With PBEsol on HSE06 geometries, we obtain for Mg on Zn's site next to a vacancy of Zn in wurtzite ZnO in P63mc (charge +1, spin 3/2, about Cs symmetry, nucleus: Zn with 4 O at 1.94 to 2.01 Å, 3.97 Å from the atom with the most spin, mean of 2 alike) (remark: the isotropic part lacks core polarization) an isotropic hyperfine coupling constant of ⁶⁷Zn of -5.19 MHz and a ⁶⁷Zn anisotropic hyperfine constant b (A∥ = a + 2b) of -0.55 MHz.
Calculations on Sn_In–Zn_Ga in IGZO in P2/m (Ga and Zn ordered in rows, charge +1, spin 1/2, on the In site with 6 O at a mean 2.19 Å, about Cs symmetry, nucleus: Zn with 4 O at 1.97 Å, part of the defect, 2.52 Å from the atom with the most spin) with r²SCAN on HSE06 geometries (remark: the isotropic part lacks core polarization) yield an isotropic hyperfine coupling constant of ⁶⁷Zn of -18.0 MHz and a ⁶⁷Zn anisotropic hyperfine constant b (A∥ = a + 2b) of 3.76 MHz.